First-principles data

At the r²SCAN level, tetragonal Sc5IrNi4(110) surface (space group P4/mmm) (8.8 Å slab) shows a work function of 3.67 eV.

According to GGA-PBEsol, orthorhombic ScAu2Si(001) surface (space group Cmcm) (6.9 Å slab) has a work function of 4.82 eV.